{"compound": "monoclinic zirconium dioxide", "system": "Zr interstitial, charge +3, spin 1/2, about C1 symmetry, nucleus: Zr with 7 O at 2.01 to 2.26 Å, 2.96 Å from the atom with the most spin", "method": "HSE06 hybrid DFT", "remark": "not checked against measurements", "quadrupolar coupling constant of ⁹¹Zr [MHz]": -32.6, "asymmetry parameter of the electric-field-gradient (EFG) tensor": 0.15}
{"compound": "ordered Hf₀.₅Zr₀.₅O₂", "space_group": "Pc", "system": "Si dopant on a Hf site, polar orthorhombic phase, Hf and Zr in alternate (001) planes, charge -1, spin 1/2, about C1 symmetry, nucleus: Zr with 7 O at 2.09 to 2.29 Å, 3.34 Å from the atom with the most spin", "method": "DD-PBE0 on HSE06 geometries", "quadrupolar coupling constant of ⁹¹Zr [MHz]": 19.6, "spin-up minus spin-down electron count in the atom's Voronoi cell [electrons]": 0.005}